Computed values

compound	symmetry	method	mean atomic volume [Å³ per atom]
intermetallic Ca$_2$Pb	Fm$\bar{3}$m	HSE06 hybrid DFT	37